Task: estimate the LDA result for a hexagonal ordered Ba0.5Ca0.5S(11-20) slab in P6_3/mmc (8.3 Å slab).
Answer: VBM depth below vacuum 3.88 eV

Task: estimate the r²SCAN result for the (11-20) surface of KNCO in R3m (6.2 Å film).
Answer: VBM depth below vacuum 5.60 eV

Task: estimate the HSE12+SOC result for a monoclinic ordered Sc0.75Ga0.25N(010) slab in C2/m (7.8 Å slab).
Answer: VBM depth below vacuum 4.25 eV

Q: What does PBEsol give for neutral antisite chlorine on the bromine sublattice (Cl(Br)) in a sheet of ZrBrCl (calculated in a cell of 36 atoms) (remark: doubtful)?
A: The VBM depth below vacuum is 4.01 eV.

Q: What does LAK give for a trigonal Pb2SnS2Te(11-20) slab in P-3m1 (4.3 Å slab)?
A: The VBM depth below vacuum is 4.86 eV.

Task: estimate the PBEsol result for a monoclinic GaAl2P2Sb(010) slab in Cm (10.0 Å slab).
Answer: VBM depth below vacuum 5.30 eV

Task: estimate the TASK result for a (010)-oriented slab of ordered Cd0.8Zn0.2S (approx. thickness: 10 Å, orientation: {110} (parent cubic basis), substitution: Se for outermost S).
Answer: VBM depth below vacuum 5.89 eV

Task: estimate the HSEsol result for an orthorhombic ordered In0.6Al0.4Sb(100) slab in Imm2 (4.5 Å slab).
Answer: VBM depth below vacuum 5.38 eV

Q: What does TASK give for a monoclinic Tl2HgBr4(100) slab in C2/m (11.8 Å slab)?
A: The VBM depth below vacuum is 6.17 eV.

Q: What does HSE06 give for a tetragonal GaP(001) slab in P4_2/mnm (3.8 Å slab)?
A: The VBM depth below vacuum is 6.37 eV.
Experimentally, GaP (F-43m) has an ionisation energy of 5.86 eV.

Task: estimate the r²SCAN result for a monoclinic SbP5(001) slab in P2_1/m (5.4 Å slab).
Answer: VBM depth below vacuum 5.16 eV

Task: estimate the r²SCAN result for a sheet of Zr2Sn3S5Se5 in Cm (2 layers).
Answer: VBM depth below vacuum 6.32 eV

Task: estimate the LDA result for a trigonal MgZn2SSe2(11-20) slab in P3m1 (8.0 Å slab).
Answer: VBM depth below vacuum 6.12 eV

Q: What does r2SCAN+D3(BJ)-ATM give for a tetragonal RbNbAsO5Cl(100) slab in P4/nmm (6.7 Å slab)?
A: The VBM depth below vacuum is 7.31 eV.

Task: estimate the r²SCAN result for a monoclinic Bi2SO6(001) slab in C2/c (11.7 Å slab).
Answer: VBM depth below vacuum 6.00 eV

Q: What does HSE06 give for the (010) surface of Sr4SbBr5 in C2/m (9.2 Å film)?
A: The VBM depth below vacuum is 4.14 eV.

Task: estimate the WC result for a trigonal Ba2NH(11-20) slab in P-3m1 (9.6 Å slab).
Answer: VBM depth below vacuum 1.95 eV

Task: estimate the PBEsol result for a tetragonal Rb2PoCl6(101) slab in I4/m (17.9 Å slab).
Answer: VBM depth below vacuum 6.70 eV

Q: What does HSE12 give for a free-standing 2D crystal of Sb6SeTe8?
A: The VBM depth below vacuum is 5.40 eV.

Q: What does HSE06 give for the (10-10) surface of FrMnBr3 in P63/mmc (13.2 Å film) (remark: not the ground state)?
A: The VBM depth below vacuum is 5.87 eV.

Q: What does HISS+SOC give for a monoclinic YAgSnTe3(010) slab in P2_1/m (8.5 Å slab)?
A: The VBM depth below vacuum is 5.56 eV.

Q: What does PBEsol give for a monoclinic Ge5S2Se2Te(010) slab in Cm (5.9 Å slab)?
A: The VBM depth below vacuum is 4.75 eV.

Q: What does r2SCAN+D3(BJ)-ATM+SOC give for a free-standing 2D crystal of monoclinic ordered WS1.4Se0.6 in Cm (2L) (remark: doubtful)?
A: The VBM depth below vacuum is 5.18 eV.

Task: estimate the HISS result for the (11-20) surface of CsLaSTe in R3m (6.7 Å film).
Answer: VBM depth below vacuum 4.48 eV